compound; symmetry; case; method; remark; result
gallium-doped wurtzite Al0.75Sc0.25N (16.7% of cation sites); -; 0 GPa, Al28Sc12Ga8N48 quasirandom supercell, single configuration, one polar domain; LDA; not checked against measurements; "piezoelectric stress constant e33 2.20 C/m2; piezoelectric stress constant e31 -0.72 C/m2; piezoelectric stress constant e15 -0.31 C/m2; effective piezoelectric stress coefficient e31,f of a clamped film -1.91 C/m2"
amorphous Al2O3 with 7.2 OH per nm²; -; "reaction Ru(tmm)(CO)3 → Ru(tmm)(CO)2* + CO (Ru(tmm)(CO)3 = tricarbonyl(trimethylenemethane)ruthenium) at a full inhibitor layer of acetylacetone (enol) (bound by Hacac + OH* → C5H7O2* + H2O; 3.6 per nm²), 1.11 nm² cell"; ωB97M-V//r2SCAN+rVV10; "not checked against measurements; a surface atom is drawn up, over an unknown barrier; one patch of a glass that a learned potential made; the slab has a lower form"; "reaction energy from the separated reactants to the adsorbed products 1.27 eV; reaction energy between isolated reactants and isolated products 1.29 eV"
a-HfO2 slab with 6.7 surface OH per nm²; -; benzenethiol adsorbed, 1.19 nm² supercell; ωB97M-V//r2SCAN+rVV10; "not checked against measurements; one patch of a glass that a learned potential made"; molecular adsorption energy (negative if bound) -1.10 eV
the reaction SiClCH3* → SiCH3* + Cl* on Si-terminated PtSi(011) (axes b < a < c); -; -; rev-vdW-DF2; this method missed its lab check; intrinsic activation energy of the surface step, from the adsorbed reactant 0.32 eV
gaseous HfCpCl⁻; -; doublet, anion of: chloro(cyclopentadienyl)hafnium; r2SCAN-D4//ωB97X-D3(BJ); -; electronic spin-state splitting E_quartet − E_doublet 0.10 eV
gas-phase fragmentation of the MoClBr4⁻ anion to Cl⁻ and neutral MoBr4; -; -; ωB97M-V//ωB97X-D3(BJ); not checked against measurements; reaction energy for dissociation at 0 K 2.52 eV
second transition state in the aqueous cleavage of the Si-O bond of Si(OH)3-OH by H3PO4; -; "3 further explicit waters, etchant at 1 mol/L, associative path; at this point: H transfer"; B3LYP-D4/C-PCM; -; "silicon–oxygen separation along the bond to the leaving group 1.812 Å; imaginary-mode frequency ν_i (magnitude) 573 1/cm"
wurtzite GaN; P63mc; Al on Ga's site next to interstitial N, charge -1, C1 symmetry, local vibrational mode: the 7th highest of 8, in a phonon gap; r²SCAN; -; "KE(N)/KE(mode) for N at 1.93 Å from defect Al (lower ratio of 2 such atoms) 0.03; polar angle θ of the displacement relative to c (defect Al) 63 °"